At the HISS level, an O dangling bond (backed by two Hf) near the interface of amorphous HfO2 on monolayer WSe2 (1.5 Å into the a-HfO2 from interface 1) (remark: one site in one model; shallow levels aren't counted; a metastable neutral radical may be missing) shows a charge state of lowest formation energy for EF from Ev to Ec of monolayer WSe2 of -1 e.